{"formula": "amorphous Ta52W48", "xc": "r2SCAN", "remark": "a learned potential made the glass", "density ρ [g/cm3]": 17.22, "⟨CN⟩": 12.8, "average bond length [Å]": 2.947, "energy of formation from the elements [eV/atom]": 0.249}
{"formula": "glassy Al₀.₄₈Si₀.₃B₀.₂₂Ox", "xc": "r2SCAN", "remark": "a learned potential made the glass", "dielectric constant κ (static)": 5.30}
{"formula": "glassy Si-Mg-O-N (cation ratio Si:Mg = 63:37, N/(N+O) = 0.31)", "xc": "r2SCAN with HSE06's shift", "remark": "a learned potential made the glass", "theoretical Tauc bandgap Eg [eV]": 5.27, "n(633 nm)": 1.715}
{"formula": "amorphous La62Ti26Nb12 oxide", "xc": "r2SCAN with HSE06's shift", "remark": "a learned potential made the glass", "theoretical Tauc bandgap Eg [eV]": 4.76, "n(633 nm)": 2.104}
{"formula": "glassy Ge–As–Se (25 at.% Ge, 9 at.% As and 66 at.% Se)", "xc": "a learned potential", "density ρ [g/cm3]": 3.962, "atom density [atoms/nm³]": 30.98, "⟨r⟩": 2.602}
{"formula": "glassy Ge–Si–Te–S (31 at.% Ge, 19 at.% Si, 19 at.% Te and 31 at.% S)", "xc": "r2SCAN with HSE06's shift", "remark": "a learned potential made the glass; this method failed a lab check: Tauc gap, between like materials", "theoretical Tauc bandgap Eg [eV]": 0.970}
{"formula": "glassy Ga–Ge–Si–S (15 at.% Ga, 35 at.% Ge, 10 at.% Si and 40 at.% S)", "xc": "a learned potential", "density ρ [g/cm3]": 3.580, "atom density [atoms/nm³]": 41.86, "⟨r⟩": 3.302}
{"formula": "glassy Ge–As–Te–S (11.5 at.% Ge, 24 at.% As, 25.8 at.% Te and 38.7 at.% S)", "xc": "a learned potential", "density ρ [g/cm3]": 3.928, "atom density [atoms/nm³]": 33.01, "⟨r⟩": 2.51}
{"formula": "glassy Sb–Se–S (28 at.% Sb, 58 at.% Se and 14 at.% S)", "xc": "r2SCAN+rVV10", "remark": "a learned potential made the glass", "density ρ [g/cm3]": 4.767, "tensile modulus [GPa]": 18.6, "average bond length [Å]": 2.548, "energy of formation from the elements [eV/atom]": -0.0944}
{"formula": "amorphous La50Zr31Hf19 oxynitride with 5% N", "xc": "r2SCAN", "remark": "a learned potential made the glass", "dielectric constant κ (static)": 24.8}
{"formula": "amorphous Si80B20 oxynitride with 30% N", "xc": "r2SCAN", "remark": "a learned potential made the glass", "dielectric constant κ (static)": 4.78}
{"formula": "amorphous Hf52Lu43Zr5 oxide", "xc": "r2SCAN with HSE06's shift", "remark": "a learned potential made the glass", "theoretical Tauc bandgap Eg [eV]": 5.41, "n(633 nm)": 2.031}
{"formula": "glassy Si-B-Al-O-N (cation ratio Si:B:Al = 74:19:7, N/(N+O) = 0.05)", "xc": "r2SCAN", "remark": "a learned potential made the glass", "dielectric constant κ (static)": 3.99}
{"formula": "glassy Ge–Si–S (7 at.% Ge, 20 at.% Si and 73 at.% S)", "xc": "HSE06", "remark": "a learned potential made the glass", "theoretical Eg excluding tail states [eV]": 3.67}
{"formula": "glassy Ta₀.₁₄Ti₀.₁₁Nb₀.₀₇Te₀.₆₈Ox", "xc": "r2SCAN with HSE06's shift", "remark": "a learned potential made the glass", "theoretical Tauc bandgap Eg [eV]": 3.63}
{"formula": "glassy Ga–Te–S (19 at.% Ga, 50 at.% Te and 31 at.% S)", "xc": "r2SCAN with HSE06's shift", "remark": "a learned potential made the glass", "n(1550 nm)": 3.860}